First-principles data

We ran optB88-vdW//rev-vdW-DF2 on one more H atom on RhAl(110) with Al/Rh termination and 13.8 H per nm² already adsorbed (1.01 nm² cell) (remark: the same calculation in rev-vdW-DF2 missed its lab check on clean surfaces) and found that its formation energy E_f with respect to gaseous H2 is 0.01 eV and its change in adsorption energy relative to the clean surface (positive = weaker binding) is 0.44 eV. When Sn_3 cluster on 1L-MoTe2 (lowest form found, unreacted with the surface) is calculated with PBEsol (remark: the same calculation in r2SCAN+rVV10 missed its lab check), the energy gain per atom on clustering of isolated adatoms (positive if clustering is favorable) is 1.26 eV and the dissociation energy for loss of one atom as an isolated adatom is 1.98 eV. When a surface C atom (bonded to H and 3 Si; level with the adsorbate-free surface's top heavy atom) beside reacted MeOH (split into CH3O (on Si) and H (on C)) on bare 4H-polytype SiC(11-20) (coverage 0.93 per nm²) is calculated with r2SCAN on r2SCAN+rVV10 geometries (remark: other products may be lower), the Bader charge on C in the ground state is -2.15 e and the QTAIM charge of C in the presence of the core hole, including the hole's charge is -2.06 e. When an In atom (bonded to 5 O; to 7 O without the defect; 3.69 Å from the defect) at interstitial H (charge -1; as a hydroxyl; nearest metals Ga at 2.3 Å, Zn at 2.4 Å, In at 2.7 Å, Zn at 2.8 Å and In at 2.9 Å) in amorphous phase of In-Ga-Zn-O with 5:1:3 cation stoichiometry is calculated with r²SCAN (remark: not checked against measurements; a learned potential made the glass; it may ionize in a larger cell; metals trap two of the electrons, and in HSE06 such forms are almost never as stable as charge +1; includes a lasting rearrangement of the glass; without the cell's charged background, about 0.2 eV higher per unit of positive charge; with the core hole its sign may differ), the initial-state contribution to the In 1s binding energy shift from the average over In atoms in the defect-free film is -0.14 eV and the In 1s BE shift (initial state only, same atom, defective minus pristine) is -0.22 eV. We ran TASK on r2SCAN geometries on AlSb (F-43m) with C on 1.56% of the Al sites (2.7×10²⁰ cm⁻³) (periodic array of neutral dopants, at the undoped r2SCAN+rVV10 lattice, no spin-orbit coupling) (remark: not checked against measurements) and found that its calculated minority-spin in-gap impurity band centroid above the valence band edge is 1.08 eV, its calculated lower edge of the spin-down (minority) in-gap impurity band relative to E_V is 0.79 eV, its calculated minority-spin in-gap impurity band maximum above the valence band edge is 1.15 eV, its occupancy of the minority-spin in-gap impurity band is 6 %, its proportion of the impurity-induced minority-spin gap states residing on carbon is 17 % and its weight on the first coordination shell of C of the minority-spin impurity band (IB) within the bandgap is 50 %. We ran HSE06 on r2SCAN geometries on a Zn atom (bonded to 4 O; 2.56 Å from the defect) at an O vacancy with one H 4.1 Å away (charge +1; as H on metal; the missing O was bonded to 2 Ga and 1 Zn; the metals nearest to the vacant site are Zn at 2.0 Å, Ga at 2.5 Å, Ga at 3.3 Å, In at 3.6 Å and In at 3.7 Å) in low-density a-InGaZnO4 (ρ = 4.75 g/cm³) (remark: such values missed their lab check; a learned potential made the glass; includes a lasting rearrangement of the glass) and found that its QCC C_Q for Zn-67 is 30.0 MHz. We ran rev-vdW-DF2 on an adlayer of MeCp on Si-terminated HfSi(210) (axes b < c < a) (2.14 nm² cell) (remark: not checked against measurements) and found that its average formation energy per adsorbate at a coverage of 0.5 nm⁻², relative to gas-phase CH4 and H2 is 4.83 eV, its average formation energy per adsorbate at a coverage of 0.9 nm⁻², relative to gas-phase CH4 and H2 is 4.83 eV, its average formation energy per adsorbate at a coverage of 1.4 nm⁻², relative to gas-phase CH4 and H2 is 4.83 eV, its average formation energy per adsorbate at a coverage of 1.9 nm⁻², relative to gas-phase CH4 and H2 is 4.83 eV, its average formation energy per adsorbate at a coverage of 2.3 nm⁻², relative to gas-phase CH4 and H2 is 5.01 eV and its average formation energy per adsorbate at a coverage of 2.8 nm⁻², relative to gas-phase CH4 and H2 is 5.18 eV. We ran rev-vdW-DF2 on an ordered monolayer of the alcohol C8H18O (R-OH → RO* + ½ H2, R = octyl) on bare Rh(111) surface (remark: this kind of calculation missed its lab check) and found that its most favourable monolayer density in terms of energy per molecule (of 4.02, 4.6 and 5.36) is 4.02 molecules/nm².